alpha-gallium(III) nitride, B_Ga-Li_Ga complex, charge -1, spin 1/2, about C1 symmetry, nucleus: Ga with 4 N at 1.92 to 2.02 Å, 2.02 Å from the atom with the most spin by r²SCAN on HSE06 geometries → ⁶⁹Ga quadrupole coupling constant 18.7 MHz, N↑ − N↓ in the atom's Voronoi cell -0.007 electrons